Calculated properties

the (HO)3Si–OSiH3 molecular system was studied in MP2 (Psi4), where its energy required to break the Si-O bond equals 6.487 eV and its reaction energy with an F atom equals -0.765 eV.

Within OrbMol (a learned potential, on PBE0 structures), the H(HO)2Si–OH molecular system is found to have an energy required to break the Si-O bond of 5.809 eV and a reaction energy with an F atom of -1.010 eV.

Within OrbMol (a learned potential, on PBE0 structures), HF2Si-OH is found to have an energy required to break the Si-O bond of 5.895 eV and a ΔE_rxn (with CF radical) of -2.108 eV.

the F3Si–OCH3 molecular system was studied in CCSD(T) (PySCF, jul-cc-pV(D+d)Z), where its energy required to break the Si-O bond equals 5.015 eV and its reaction energy with an F atom equals -1.508 eV.